Simulation summary

We ran optB88-vdW//rev-vdW-DF2 on the reaction CCHOH* + O* → CCHO* + OH* on the Ru(0001) surface (remark: the same calculation in rev-vdW-DF2 missed its lab check; the top lies below the separated reactants or products) and found that its E_a relative to separately adsorbed reactants is 0.42 eV.
When the reaction CH2C(CH)CH2* + O* → CH2C(C)CH2* + OH* on the Mo(111) surface is calculated with RPBE//rev-vdW-DF2, the E_a relative to separately adsorbed reactants is 0.79 eV.